Computed values

We ran r2SCANh on lithium oxide (Pn-3m, no. 224) and found that its calculated lowest direct bandgap is 4.565 eV.

When Cu1 Ni5 Sn6 (P-3m1, no. 164) is calculated with DFT-PBEsol, the calculated band gap E_g is 0.00 eV.

When Cs2LiInCl6 (R-3m) is calculated with DFT-PBEsol, the effective mass of electrons is 0.72 mₑ.

We ran DFT (LDA) on N5 Nb4 (I4/m, no. 87) and found that its density of states N(E) averaged over approximately E_F ± 0.2 eV is 0.216 states/eV per atom.